First-principles data

DFT-PBEsol run on VMgO₃ (010) surface (Cmcm), 5.1 Å film finished: calculated bandgap energy = 0.8 eV
DFT-PBEsol run on Ni₃PdGeSi₃ (Pm) finished: electronic density of states near the Fermi level (within about 0.4 eV) = 0.301 states/eV per atom
BLYP run on NbRhCuIn (F-43m), (110) surface, 11.1 Å film (remark: doubtful: it includes the strain energy of another functional's geometry) finished: surface energy = 1.2 J/m2
DFT-r2SCAN run on In₃MgSr (F222) finished: a-axis lattice constant = 6.643 Å, b-axis length = 6.645 Å, length of lattice vector c = 12.66 Å, mass per unit volume = 5.425 g cm⁻³, average nearest-neighbor distance ⟨d_NN⟩ = 3.019 Å, mean bond length at the Sr site for 16-fold coordination = 3.774 Å